When tetragonal NaLiS in #129 is calculated with DFT-r2SCAN, the modulus of rigidity is 26 GPa and the Young's modulus E is 64 GPa. When TiMo2 in I4/mmm is calculated with DFT-r2SCAN, the mass density is 8.46 g cm⁻³, the E_hull (compound itself excluded from the hull) is -17 meV/atom, the atomization energy per atom is 5.46 eV per atom and the Fermi-level density of states is 0.71 per eV per atom.